DFT results

* double perovskite Ca3TeO6: HSE06 calculated least direct gap 5.74 eV, calculated band gap with spin-orbit coupling 5.46 eV
* Zn(OH)2 in P212121: r2SCAN+rVV10 calculated least direct gap 3.34 eV